Computed values

1. hexagonal Hf₄SbAsP₂ in P6̄m2, (112̄0)-oriented surface, 5.6 Å thick film: DFT (PBEsol) D(E) averaged from about 0.2 eV below to about 0.2 eV above EF 0.384 states/eV per atom
2. monoclinic SnHgAg₂S₃Te in Cm: r2SCAN meta-GGA E_form -0.3 eV per atom
3. BaCuSnSb in Cmcm, (100) surface, 11.8 Å film: r2SCAN meta-GGA D(E) averaged from about 0.2 eV below to about 0.2 eV above EF 0.499 states/eV per atom
4. monoclinic ZnNi₈Co₂ in C2/m, (1 0 0)-oriented surface, 6.1 Å thick film: HISS (remark: doubtful: the cells may be in different spin or electronic states, so their differences needn't come from the stated change) magnetization M 1.0 μ_B/atom
5. orthorhombic Al₄Co₄Rh₂Ru₂TiTa₃ in Fmm2: DFT (PBEsol) D(E) averaged from about 0.4 eV below to about 0.4 eV above EF 0.696 states/eV per atom, electron spin polarization in an energy window around EF 19.41 %, highest spin magnetic moment among all atomic sites 0.730 Bohr magnetons, formation energy referenced to the P4̄m2 phases of Ti₂RuRhCo₂Al₂ and Ta₂RuRhCo₂Al₂ 0.326 meV per atom
6. tetragonal InPd₅Se in P4/mmm, Sn-on-In substitution (Sn_In), substituted fraction x = 1/4: rev-vdW-DF2 (remark: doubtful: it includes the strain energy of another functional's geometry) energy of substitution 0.5 eV
7. orthorhombic CdCu₂SiS₂Se₂ in Fmm2, (1 1 0)-oriented surface, 5.5 Å thick film: HISS ionization potential (IP) 6.9 eV
8. orthorhombic Al₂Au₃ in Pnma, (1 0 0)-oriented surface, 11.9 Å thick film: DFT (PBEsol) surface formation energy 1.4 J/m²
9. rhombohedral TlSr₂SbO₆ in R3̄, Ge-on-Tl substitution (Ge_Tl), substituted fraction x = 1/4: GAM energy of substitution -1.6 eV
10. tetragonal SnGdO in P4/nmm, neutral vacancy on the O sublattice (V_O), 24-atom cell, chemical potentials of the pure elements: r2SCAN meta-GGA (remark: doubtful: it includes the strain energy of another functional's geometry) energy of formation 6.0 eV
11. rhombohedral In₄Ag₂RhBa in R3̄m: r2SCAN meta-GGA unit-cell parameter a 4.640 Å, unit cell dimension c 31.37 Å, mass per unit volume 7.796 g/cc, mean nearest-neighbour distance 2.908 Å, shortest interatomic contact 2.800 Å
12. CoAuIn3 in P3m1, (11-20) surface, 9.0 Å film: r2SCAN meta-GGA D(E) averaged from about 0.2 eV below to about 0.2 eV above EF 0.520 states/eV per atom
13. TiMn2S6 in C2/m, sheet, 1 layer: r²SCAN+rVV10 electron affinity 5.6 eV
14. Mg6GaSn in P4/mmm, As substituting for Sn, 1 in 8: r2SCAN meta-GGA D(E) averaged from about 0.4 eV below to about 0.4 eV above EF 0.344 states/eV per atom
15. μ-Ni₇Nb₆, (101̄1)-oriented surface, 8.2 Å thick film: r2SCAN meta-GGA work function 4.2 eV
16. orthorhombic AlInLa in Pnma, neutral antisite In on the La sublattice (In_La), 24-atom host supercell: r²SCAN+D3(BJ)+SOC D(E) averaged from about 0.4 eV below to about 0.4 eV above EF 0.594 states/eV per atom